DFT results

Crystal; Symmetry; Case; Functional; Remark; Formation enthalpy [eV]
Rb2CaNiF6; No. 225; Ca_Rb^0 defect, 30-atom cell, μ_i = μ_i(pure element); BEEF-vdW; doubtful: it includes the strain energy of another functional's geometry; -1.1
ScPdAuAg; No. 119; Ag_Sc^0 defect, 32-atom cell, μ_i = μ_i(pure element); PET-OMat-S (machine-learned potential); -; 1.8
BeHgS2; No. 160; V_Hg^0 defect, 28-atom cell, μ_i = μ_i(pure element); DFT (r2SCAN); -; 1.6
PbCd3S3Se; No. 8; V_Se^0 defect (site 2 of 2), 32-atom cell, μ_i = μ_i(pure element); DFT (r2SCAN); doubtful: it includes the strain energy of another functional's geometry; 2.1
HfSn3S4Se4; P3m1; neutral Hf-on-Sn antisite (site 1 of 3), 36-atom cell, from the pure elements; PET-OMat-S+D3(BJ) (machine-learned potential); -; -2.8
FeCo2Al4; I4/mmm; neutral Xe interstitial, 28-atom cell, from the pure elements; DFT (r2SCAN); doubtful: it includes the strain energy of another functional's geometry; 8.1
Al8NP7; No. 115; P_N^0 defect, 64-atom cell, μ_i = μ_i(pure element); DFT (LDA); doubtful: it includes the strain energy of another functional's geometry; 0.9
Zn2HfO4; Imma; neutral O vacancy (next to 2 Hf and 2 Zn), 28-atom cell, from the pure elements; DFT (LDA); -; 6.1
In4Ga2As3Sb3; No. 6; V_Sb^0 defect (next to 2 Ga and 2 In), 24-atom cell, μ_i = μ_i(pure element); hybrid DFT (HSE06); doubtful: it includes the strain energy of another functional's geometry; 2.6
Pb4SSe3; P4/mmm; neutral Se-on-Pb antisite (next to 4 S and 2 Se), 32-atom cell, from the pure elements; DFT-PBEsol; doubtful; 2.7
B6PAs3Sb2; P3m1; neutral O interstitial, 48-atom cell, from the pure elements; DFT (r2SCAN); -; -2.0
Sr4CaTe5; I4/mmm; neutral Te interstitial, 30-atom cell, from the pure elements; DFT (r2SCAN); -; 2.0
TeOSe; No. 11; V_Te^0 defect, 24-atom cell, μ_i = μ_i(pure element); DFT-PBEsol; doubtful: it includes the strain energy of another functional's geometry; 2.6
TiBi2FeO6; No. 146; V_Bi^0 defect (site 1 of 2), 30-atom cell, μ_i = μ_i(pure element); DFT-PBEsol; -; 0.1
La3Y2Sn3; No. 193; Y_i^0 defect, 32-atom cell, μ_i = μ_i(pure element); PET-OMAD-S (machine-learned potential); -; 0.9
In5NP2As2; No. 8; In_i^0 defect, 30-atom cell, μ_i = μ_i(pure element); SOGGA11; doubtful: it includes the strain energy of another functional's geometry; 1.9
Ba5RhAu2; No. 55; V_Ba^0 defect (next to 2 Rh), 32-atom cell, μ_i = μ_i(pure element); DFT-PBEsol; -; 1.6
Ca2IrPt3Al4; No. 115; Ne_i^0 defect, 30-atom cell, μ_i = μ_i(pure element); DFT-PBEsol; -; 3.4
CaAl2Si2; No. 194; Al_i^0 defect, 30-atom cell, μ_i = μ_i(pure element); r2SCAN+rVV10; -; 1.3
LaCu7O12; No. 204; V_Cu^0 defect (6-fold site), 40-atom cell, μ_i = μ_i(pure element); hybrid DFT (HSE06); doubtful: it includes the strain energy of another functional's geometry; 3.3
Mg3Y3AgCuZn; No. 174; Mg_Y^0 defect, 27-atom cell, μ_i = μ_i(pure element); DFT (r2SCAN); -; 0.7
Pd3Ni; No. 123; Ni_Pd^0 defect (next to 4 Ni and 8 Pd), Pd-rich limit, 32-atom supercell; DFT-PBEsol; -; 0.2
ZrTiSi2Se2; P4mm; neutral Zr vacancy, 48-atom cell, from the pure elements; DFT (r2SCAN); -; 4.9
NbVGe2Sb2; No. 99; neutral vanadium on the Nb site, 24-atom cell, μ_i = μ_i(pure element); DFT (LDA); doubtful: it includes the strain energy of another functional's geometry; 0.8
RbKI2O6; No. 6; V_O^0 defect (1-fold site), 30-atom cell, μ_i = μ_i(pure element); r2SCAN+D3(BJ)-ATM; -; 1.8
Ba2Au3Ge; No. 25; V_Ba^0 defect (next to 8 Au and 4 Ge), 24-atom cell, μ_i = μ_i(pure element); hybrid DFT (HSE06); doubtful: it includes the strain energy of another functional's geometry; 3.0
NbRhPtZn; No. 119; Rh_Zn^0 defect, 32-atom cell, μ_i = μ_i(pure element); PET-OMat-S (machine-learned potential); -; -0.3
PdNiAuIn2; P3m1; neutral Ni-on-Pd antisite (next to 4 Au, 4 In and 3 Pd), 30-atom cell, from the pure elements; DFT (r2SCAN); -; 0.6
Ti6PtNiSi8; No. 6; V_Ti^0 defect (site 3 of 6), 32-atom cell, μ_i = μ_i(pure element); DFT (LDA); doubtful: it includes the strain energy of another functional's geometry; 2.5
Be2H4BNO3F2; No. 146; Be_i^0 defect, 52-atom cell, μ_i = μ_i(pure element); PET-OMAD-S+D3(BJ) (machine-learned potential); doubtful: the cells may differ in a second way, such as a distortion that only some of them made, so their differences needn't come from the stated change; -0.7
TiTaNi2Si2; No. 38; V_Si^0 defect (10-fold site), 24-atom cell, μ_i = μ_i(pure element); hybrid DFT (HSE06); doubtful: it includes the strain energy of another functional's geometry; 2.3
LiSb3O8; No. 14; O_i^0 defect, 48-atom cell, μ_i = μ_i(pure element); MACE-MPA-0 (machine-learned potential); -; 2.2